Calculated properties

amorphous Ga-Zn oxide (Ga:Zn = 1:2), O atom (of a hydroxyl; neighbours Ga at 2.02 Å (which has 4 O), Zn at 2.03 Å (4 O), Zn at 2.24 Å (5 O); H at 0.970 Å; 0.97 Å from the defect) at an O vacancy holding two H (charge +2; as one H on metal and a hydroxyl; the missing O was bonded to 1 Ga and 3 Zn; nearest metals Ga at 1.7 Å, Zn at 2.3 Å, Zn at 2.8 Å, Zn at 3.0 Å and Zn at 3.4 Å) / DFT-r2SCAN (remark: not checked against measurements; a learned potential made the glass; without the cell's charged background, about 0.2 eV higher per unit of positive charge; with the core hole its sign may differ) / initial-state O 1s core-level binding energy shift relative to the O average in the defect-free film: 1.57 eV / initial-state oxygen 1s core-electron binding energy minus that of the same atom without the defect: 1.99 eV
amorphous Ga-Zn mixed oxide with a molar Ga-to-Zn ratio of 2:1, O atom (bonded to 3 Ga; 2.71 Å from the defect) at an O vacancy holding one H (charge +1; as H on metal; the missing O was bonded to 2 Ga and 1 Zn; nearest metals Zn at 1.9 Å, Ga at 2.0 Å, Ga at 2.5 Å, Ga at 3.1 Å and Ga at 3.2 Å) / DFT-r2SCAN (remark: not checked against measurements; a learned potential made the glass; without the cell's charged background, about 0.2 eV higher per unit of positive charge; with the core hole its sign may differ) / initial-state O 1s core-level binding energy shift relative to the O average in the defect-free film: 0.67 eV / initial-state oxygen 1s core-electron binding energy minus that of the same atom without the defect: 0.04 eV
amorphous Ga2O3, O atom (bonded to 3 Ga; 3.88 Å from the defect) at an O vacancy (charge 0; the missing O was bonded to 4 Ga; nearest metals Ga at 1.2 Å, Ga at 1.7 Å, Ga at 2.2 Å, Ga at 2.5 Å and Ga at 3.5 Å) / DFT-r2SCAN (remark: not checked against measurements; a learned potential made the glass; with the core hole its sign may differ) / initial-state O 1s core-level binding energy shift relative to the O average in the defect-free film: -0.33 eV / initial-state oxygen 1s core-electron binding energy minus that of the same atom without the defect: -0.14 eV
amorphous In-Zn mixed oxide with a molar In-to-Zn ratio of 1:3, O atom (bonded to 4 Zn; 3.02 Å from the defect) at an O vacancy holding two H (charge +2; as one H on metal and a hydroxyl; the missing O was bonded to 1 In and 3 Zn; nearest metals In at 1.9 Å, Zn at 2.2 Å, Zn at 2.2 Å, Zn at 2.3 Å and In at 3.3 Å) / DFT-r2SCAN (remark: not checked against measurements; a learned potential made the glass; without the cell's charged background, about 0.2 eV higher per unit of positive charge; with the core hole its sign may differ) / initial-state O 1s core-level binding energy shift relative to the O average in the defect-free film: 0.34 eV / initial-state oxygen 1s core-electron binding energy minus that of the same atom without the defect: 0.34 eV
amorphous 1:1:4 indium-gallium-zinc oxide, O atom (bonded to 4 Zn; 3.42 Å from the defect) at interstitial H (charge -1; as a hydroxyl; nearest metals Zn at 2.5 Å, Zn at 2.5 Å, Zn at 2.5 Å, Zn at 2.8 Å and Ga at 3.2 Å) / DFT-r2SCAN (remark: not checked against measurements; a learned potential made the glass; it may ionize in a larger cell; metals trap two of the electrons, and in HSE06 such forms are almost never as stable as charge +1; without the cell's charged background, about 0.2 eV higher per unit of positive charge; with the core hole its sign may differ) / initial-state O 1s core-level binding energy shift relative to the O average in the defect-free film: -0.41 eV / initial-state oxygen 1s core-electron binding energy minus that of the same atom without the defect: 0.05 eV
amorphous 3:1:1 indium-gallium-zinc oxide, O atom (bonded to 4 In; 2.93 Å from the defect) at an O vacancy holding one H (charge +1; as H on metal; the missing O was bonded to 2 In, 1 Ga and 1 Zn; nearest metals Ga at 1.8 Å, Zn at 2.3 Å, In at 2.6 Å, In at 2.9 Å and In at 3.1 Å) / DFT-r2SCAN (remark: not checked against measurements; a learned potential made the glass; without the cell's charged background, about 0.2 eV higher per unit of positive charge; with the core hole its sign may differ) / initial-state O 1s core-level binding energy shift relative to the O average in the defect-free film: 0.67 eV / initial-state oxygen 1s core-electron binding energy minus that of the same atom without the defect: 0.17 eV
amorphous 2:1:1 indium-gallium-zinc oxide, O atom (bonded to 3 In and 1 Ga; 3.88 Å from the defect) at interstitial H (charge -1; as a hydroxyl; nearest metals In at 2.4 Å, Ga at 2.5 Å, In at 2.8 Å, In at 2.8 Å and In at 3.2 Å) / DFT-r2SCAN (remark: not checked against measurements; a learned potential made the glass; it may ionize in a larger cell; metals trap two of the electrons, and in HSE06 such forms are almost never as stable as charge +1; includes a lasting rearrangement of the glass; without the cell's charged background, about 0.2 eV higher per unit of positive charge; with the core hole its sign may differ) / initial-state O 1s core-level binding energy shift relative to the O average in the defect-free film: 0.30 eV / initial-state oxygen 1s core-electron binding energy minus that of the same atom without the defect: 0.10 eV
amorphous 2:1:3 indium-gallium-zinc oxide, O atom (bonded to 1 In, 1 Ga and 1 Zn; 3.30 Å from the defect) at an O vacancy (charge +2; the missing O was bonded to 1 Ga and 3 Zn; nearest metals Zn at 2.3 Å, Zn at 2.4 Å, Zn at 2.6 Å, Ga at 3.0 Å and Zn at 3.4 Å) / DFT-r2SCAN (remark: not checked against measurements; a learned potential made the glass; without the cell's charged background, about 0.2 eV higher per unit of positive charge; with the core hole its sign may differ) / initial-state O 1s core-level binding energy shift relative to the O average in the defect-free film: 0.36 eV / initial-state oxygen 1s core-electron binding energy minus that of the same atom without the defect: 0.27 eV